Simulation summary

revPBE gives v_In⁰ in In₂GaAlO₆ (P6̄m2, No. 187) (30-site supercell) a total spin moment per cell of 3 μ_B and a max. atomic spin moment m_s of 0.367 μ_B. DFT-PBE predicts that Sn₂GeSTe₂ (112̄0) (P3m1, No. 156) (6.3-Å-thick slab) (remark: doubtful: it includes the strain energy of another functional's geometry) has a surface energy γ of 0.3 J m-2. DFT (LDA) predicts that a sheet of BiSbTe3 (R-3m) (1 layer) has a hole conductivity effective mass (directional harmonic mean) of 0.355 m_0. DFT-r2SCAN gives Sᵢ⁰ in lautite (CuAsS) (24-site supercell) a DOS within ~0.4 eV of E_F of 0.062 states/eV per atom. r2SCAN+D3(BJ) predicts that a 2D form of HfZrS₄ (C2/m, No. 12) (thickness 1 layer) has a hole conductivity effective mass (directional harmonic mean) of 0.274 m_0. DFT-PBE gives Li substituting for Ni in B2 NiGa (Pm-3m) (1 in 16) a unit cell dimension a of 2.924 Å, an average distance from the dopant site to its 8 nearest neighbors of 2.569 Å and a ΔV/V (per-atom volumes) of 0.551 %. WC predicts that TiNbO₄ (I4̄m2, No. 119) has a DOS within ~0.2 eV of E_F of 0.596 states/eV per atom, a spin polarization P close to the Fermi level of 67.57 % and a max. atomic spin moment m_s of 0.340 μ_B. MACE-MPA-0 (machine-learned potential) gives FeRu (P4/mmm, No. 123) a bulk modulus K of 189 GPa.